{"formula": "bare Rh(111)", "case": "C atom (bonded to H and 2 C, and to Rh of the surface) of intact adsorbed hexafluoroacetylacetone (enol), coverage 1.01 per nm²", "xc": "RPBE ΔSCF on r2SCAN+rVV10 geometries", "remark": "its lab check passed, but had no case like this", "Fermi-referenced C 1s XPS binding energy calibrated to a single measured peak [eV]": 284.37}
{"formula": "gaseous aniline", "case": "C atom (bonded to H and 2 C; C-C 1.39 Å; the lower in binding energy of 2 such), molecule in vacuo", "xc": "HSE06 ΔSCF on r2SCAN+rVV10 geometries", "carbon 1s ionisation energy referred to the vacuum level and calibrated against one measured line [eV]": 289.75, "C 1s binding energy shift relative to C bonded to 4 H in gas-phase CH4 [eV]": -1.09}